First-principles data

We ran PBE on LaY$_3$Al$_8$ (space group P$\bar{4}$m2, tetragonal) and found that its ρ is 4.113 g/cm^3, its average nearest-neighbour interatomic distance is 2.942 Å, its unit-cell edge length a is 5.616 Å, its c-axis lattice parameter is 7.954 Å, its average distance between Y and its 16 nearest neighbours is 3.325 Å and its average distance between La and its 16 nearest neighbours is 3.349 Å.
When Ga4P3N (space group P-43m) is calculated with PBE, the ρ is 4.376 g/cm^3, the average nearest-neighbour interatomic distance is 2.185 Å, the unit-cell edge length a is 5.271 Å, the average distance between N and its 4 nearest neighbours is 2.082 Å and the average distance between P and its 4 nearest neighbours is 2.357 Å.
When Ti$_3$Co$_3$SiGe$_2$ (space group P$\bar{6}$, hexagonal) is calculated with PBE, the ρ is 6.735 g/cm^3, the average nearest-neighbour interatomic distance is 2.422 Å, the unit-cell edge length a is 6.113 Å, the c-axis lattice parameter is 3.762 Å, the average distance between Ge and its 9 nearest neighbours is 2.524 Å and the average distance between Si and its 9 nearest neighbours is 2.493 Å.
We ran PBEsol on MnFe$_3$Pt$_5$Ni$_7$ (space group P2, monoclinic) and found that its ρ is 13.53 g/cm^3, its average nearest-neighbour interatomic distance is 2.526 Å, its unit-cell edge length a is 5.183 Å, its cell length b is 7.342 Å, its c-axis lattice parameter is 5.191 Å and its lattice parameter β (conventional cell) is 91.26 degrees.